Computed values

With r2SCAN on r2SCAN+rVV10 geometries, we obtain for an N atom (bonded to H and 2 C, and to Ru of the surface) of intact adsorbed HNEtMe on Ru(0001) with one hcp-bound O atom per four top-layer Ru atoms (2×2 periodicity) (surface coverage 0.99 nm⁻²) a Q$_{Bader}$ of N (ground state) of -1.12 e, a Bader charge on core-ionised N, counting the hole's positive charge of -1.19 e and an adsorbate Bader electron gain in the core-hole state (overstates charge transfer) of 0.38.

Calculations on a surface N atom (bonded to 2 Si, and to C of the adsorbate; 0.3 Å below the adsorbate-free surface's top heavy atom) beside intact adsorbed RuCp2 on bare β-Si3N4(0001) (coverage 0.67 per nm²) with r2SCAN on r2SCAN+rVV10 geometries (remark: the surface is metastable, as it has a lower form; partly dissociated, with a bond stretched by over 18%) yield a Q$_{Bader}$ of N (ground state) of -1.91 e and a Bader charge on core-ionised N, counting the hole's positive charge of -1.53 e.